{"formula": "a-InGaZnO4 at a low density of 5.24 g/cm³", "case": "O atom (bonded to 3 In; 1.59 Å from the defect) at interstitial H (charge -1; as a hydroxyl; nearest metals Ga at 2.5 Å, In at 2.6 Å, In at 2.8 Å, In at 2.8 Å and In at 3.1 Å)", "xc": "LAK on r2SCAN geometries", "remark": "such values missed their lab check; a learned potential made the glass; metals trap two of the electrons, and in HSE06 such forms are almost never as stable as charge +1", "electric quadrupole coupling constant C_Q of the O-17 nucleus [MHz]": 1.72}
{"formula": "near-interface Ga dangling bond with three N back-bonds at SiO2 on both polar faces of GaN", "case": "0.7 Å into the GaN from interface 1, the Ga face, (0001), of GaN against SiO2, total charge 0, reaction: among the atoms of Ga• + HF, a step that breaks Ga-O, Ga-F, Ga-O and O-H and forms Ga-F and H-H", "xc": "RPBE + transition-state theory with a kT/h prefactor", "remark": "one path at one site in one model; a more direct path may be much lower; may include a change elsewhere in the stack; more than one step, with one saddle converged; not checked against measurements", "log10 of the backward rate constant in s⁻¹, including ZPE correction, at 125 °C": 3.6, "log10 of the backward rate constant in s⁻¹, including ZPE correction, at 400 °C": 7.6}
{"formula": "acid hydrolysis of the Si–C bond in the low-k organosilicate cluster model Si(CH3)3-CH3 by aqueous H3O⁺", "case": "with 3 extra water molecules treated explicitly, 1 mol L⁻¹ etchant, via a dissociative pathway", "xc": "ωB97M-V/SMD//B3LYP-D4", "remark": "this method missed its lab check; probably too high, as the hydronium must stay beside the bond", "electronic complexation energy (reactant complex minus separated reactants) [kJ mol⁻¹]": -24.7, "electronic energy of the first transition state relative to the separated reactants (Si-C breaks and H transfer) [kJ/mol]": 106.5, "electronic energy of the intermediate relative to the separated reactants (with the bond broken and nothing in its place) [kJ/mol]": 79.3, "electronic energy of the second transition state relative to the separated reactants (Si-O forms and H transfer) [kJ/mol]": 84.8, "electronic energy of the post-reaction complex with respect to the separated reactants [kJ mol⁻¹]": -106.1}
{"formula": "N at the Σ11 (113) symmetric tilt boundary about [1-10] in fcc Ir", "case": "interstitial impurity, 1.17 impurity atoms per nm²", "xc": "LAK + Landauer transport", "remark": "the same calculation in r2SCAN missed its lab check on pure metals' clean boundaries; may not be converged", "excess specific resistance relative to the clean boundary [fΩ m²]": 0.035, "specific resistance (resistance × area) [fΩ m²]": 0.333, "electron reflection coefficient R (mean) [%]": 40.0, "Landauer conductance per unit cross-sectional area [×10¹⁵ S/m²]": 1.201}
{"formula": "amorphous Ga-Zn oxide (Ga:Zn = 2:1)", "case": "Zn atom (neighbours O at 1.93, 1.95 and 2.04 Å; H at 1.92 Å; nearest metal Zn at 2.95 Å; 1.92 Å from the defect) at an O vacancy holding one H (charge 0; as H on metal; the missing O was bonded to 2 Ga and 1 Zn; nearest metals Zn at 1.9 Å, Ga at 2.0 Å, Ga at 2.5 Å, Ga at 2.7 Å and Ga at 3.2 Å)", "xc": "LAK on r2SCAN geometries", "remark": "not checked against measurements; a learned potential made the glass; the isotropic part lacks core polarization; this form is never the stable one in HSE06", "A_iso(⁶⁷Zn) [MHz]": 14.5, "⁶⁷Zn hyperfine tensor eigenvalue closest to zero [MHz]": 12.3, "intermediate-magnitude principal value of the ⁶⁷Zn hyperfine tensor [MHz]": 12.9, "⁶⁷Zn hyperfine principal value (largest in magnitude) [MHz]": 18.4}
{"formula": "amorphous indium gallium zinc oxide with an atomic ratio of In:Ga:Zn = 4:2:3", "case": "O atom (bonded to 1 In, 1 Ga and 1 Zn; 1.77 Å from the defect) at interstitial H (charge +1; as a hydroxyl; nearest metals Ga at 2.3 Å, Zn at 2.4 Å, Ga at 2.8 Å, In at 3.1 Å and Zn at 3.2 Å)", "xc": "r2SCAN", "remark": "such values missed their lab check; a learned potential made the glass; the sign means little, as η is near 1", "electric quadrupole coupling constant C_Q of the O-17 nucleus [MHz]": -3.73, "quadrupole asymmetry parameter η": 0.97}
{"formula": "complex formed between HfI4 and HOSiH2OSiH2OH in the gas phase before they react to yield Hf(OSiH2OSiH2OH)I3 and HI", "case": "singlet; path: proton relay through the neighboring OH; second reactant: a molecular model of a pair of neighbouring silanols; surface modeled: silica", "xc": "PBE0-D3(BJ)//ωB97X-D3(BJ)", "remark": "not checked against measurements", "relative enthalpy ΔH at 298 K (isolated reactants taken as zero) [kJ mol⁻¹]": -109.5}
{"formula": "methylated amorphous SiO2 (a model of SiOCH), with 2.8 Si-CH3 and 1.4 OH per nm²", "case": "reaction C5HF6O2* + H2 → Hhfac + H* at a full inhibitor layer of hexafluoroacetylacetone (enol) (bound by Hhfac + OH* → C5HO2F6* + H2O; 0.7 per nm²), 1.45 nm² cell, gas at 10 Pa", "xc": "transition-state theory on HSE06-D3(BJ)//r2SCAN+rVV10", "remark": "r2SCAN+rVV10 missed its lab check on layers' densities and losses; one patch of a glass that a learned potential made; the slab may have a lower form", "Arrhenius activation energy for reaction from the adsorbed state (250 °C) [eV]": 1.73, "log10 of the forward rate constant from the adsorbed state (s⁻¹) at 250 °C": -7.9, "log10(k_rev/s⁻¹) at 250 °C": -0.7, "log10 of the reaction probability per impingement at T = 250 °C": -20.3}